Computed values

With r2SCAN+rVV10, we obtain for the band of the Hf-O stretch of OH bonded to Hf (the higher in wavenumber of 2 such; one mode per cell) at the reacting site after the step O-H* + O-Hf(OH)3* → (O)2Hf(OH)2* + H2O (earlier: HfCl4 binds at O-H and loses Cl as HCl, then H2O replaces the grafted group's Cl with OH, releasing HCl (three times)) on amorphous SiO2 surface with 4.1 OH groups per nm² (lateral cell size 1.5 nm²) (remark: such values missed their lab check in r2SCAN+rVV10; one small patch, and a learned potential made the glass; the product may have lower forms) a harmonic vibrational frequency of 720 cm⁻¹ and a harmonic band position after H → D exchange of 696 cm⁻¹. Calculations on a periodically ordered alloy containing 1 O_N per 8 N lattice sites in titanium mononitride (space group Fm-3m) (neutral Ti8N7O cell of symmetry Fm-3m, in tension along [100], other stresses relaxed) with r2SCAN meta-GGA yield a separation of the titanium–oxygen neighbours most extended by the load at 0% applied tensile strain of 2.211 Å, a separation of the titanium–oxygen neighbours most extended by the load at 1% applied tensile strain of 2.244 Å, a separation of the titanium–oxygen neighbours most extended by the load at 2.5% applied tensile strain of 2.296 Å, a separation of the titanium–oxygen neighbours most extended by the load at 5% applied tensile strain of 2.391 Å, a separation of the titanium–oxygen neighbours most extended by the load at 7.5% applied tensile strain of 2.488 Å and a separation of the titanium–oxygen neighbours most extended by the load at 10% applied tensile strain of 2.585 Å. Calculations on a pair made of a fluorine-for-oxygen substitution and a magnesium-for-zirconium substitution (FO–MgZr) in monoclinic zirconium oxide (space group P21/c) (defect charge 0, S = 1/2, O position (3 × Zr, d_avg = 2.09 Å), ~C1 point symmetry) with r2SCAN on HSE06 geometries (remark: this charge is never the stable one) yield a summed spin population Σρ(F) of 0.00 electrons, a summed spin population Σρ(Mg) of 0.00 electrons, a summed spin population Σρ(O) of 1.04 electrons and a summed spin population Σρ(Zr) of -0.04 electrons. With ωB97M-V//ωB97X-D3(BJ), we obtain for the MoCl4···CH3CH2OH precursor complex on the gas-phase protolysis pathway to Mo(CH3CH2O)Cl3 + HCl (S = 1) (remark: not checked against measurements) an enthalpy at 298 K with respect to the infinitely separated reactants of -82.1 kJ/mol. With PBEsol on HSE06 geometries, we obtain for a pair made of a gallium-for-silicon substitution and a titanium-for-silicon substitution (GaSi–TiSi) in 4H-silicon carbide (4H polytype, charge 0, spin 1/2, on the hexagonal site of Si and the quasi-cubic site of Si, about Cs symmetry, nucleus: Si with 4 C at 1.85 to 1.90 Å, 1.85 Å from the atom with the most spin, mean of 2 alike) (remark: probably depends on the cell's size) a Voronoi atomic spin population ρ of 0.003 electrons. With r2SCAN+rVV10, we obtain for the reaction W-O + NH3 → W-NH2 + H-O of one molecule with one W-O bond in glassy WO3 (at the TS for cleavage of one typical W–O bond (length 1.93 Å, W–O–W angle 109°, W center bound to 6 O, departing O to 2 W)) (remark: a learned potential made the glass; its cells are open ones, with large voids; the attacked bond doesn't fully break) an imaginary frequency ωi of the unstable mode in an otherwise rigid glass of 660 cm⁻¹, a leaving-group distance d(W–O_lg) at the attacked W of 2.16 Å, a separation between the W under attack and the incoming molecule's N of 2.10 Å, an internuclear distance r from the transferred H to the N of the attacking molecule of 1.49 Å and a distance of the transferred hydrogen atom from the leaving oxygen atom of 1.07 Å. Calculations on the aqueous cleavage of the Si-C bond of Si(OH)2-CH2 in the ring Si(OH)2CH2(SiH2CH2) (a cluster model of SiC or SiCO) by acid hydrolysis with H3O⁺ (3 extra explicit water molecules, etchant 1 M, non-lowest alternative pathway, dissociative route) with DLPNO-CCSD(T)/CBS//B3LYP-D4 plus ωB97M-V/SMD solvation (remark: this method missed its lab check; rough, as a constrained structure stands in for a saddle; probably too high, as the hydronium must stay beside the bond) yield a largest free energy barrier at 25 °C measured from the reactants or any preceding minimum of 122.4 kJ/mol. Calculations on an isolated (110)-oriented GaN slab with 10 cation planes, cut from the F-43m zinc blende structure (indexed using lattice parameters 4.5, 4.5 and 4.5 Å, 2×2 simulation cell, 3 H2O per 57 Å² added to each of the two surfaces) with r2SCAN on r2SCAN+rVV10 geometries (remark: not checked against measurements) yield an energy relative to bulk wurtzite (P63mc) and isolated H2O at 0 K of 6.9 meV per cation and an energy of the crystal that it was cut from relative to the bulk wurtzite (P63mc) phase of 13.8 meV per cation.